Computed values

At the DFT-PBE level, orthorhombic Ca2Cd2SbAsI2 (space group Fmm2) (remark: doubtful) shows an orientationally averaged effective hole mass (harmonic average) of 1.757 mₑ.